Computed values

Ga2AlN3 [P3m1]; DFT (PBEsol); orientationally averaged effective hole mass (harmonic average): 0.458 m_e
Cd4S3Te [P3m1]; HSE06 hybrid DFT; calculated lowest direct band-gap energy E_dir: 0.785 eV
CdPbO2, free-standing 2D crystal; DFT (PBEsol); calculated electronic band gap: 1.53 eV
SnWO5 [I4mm]; DFT (PBE); enthalpy of formation: -1.71 eV per atom
LiIn [Fd-3m]; r2SCAN meta-GGA; enthalpy of formation: -0.37 eV per atom
CaZr2Pb2 [P4/nmm]; DFT (PBEsol); atomic volume: 27.8 Å3/atom
MnCu6Fe2F18 [P321]; r2SCAN meta-GGA; net magnetization: 0.41 μB per atom
W3Ge2Si4 [Cm], at 2 GPa; r2SCAN meta-GGA; atomic volume: 13.8 Å3/atom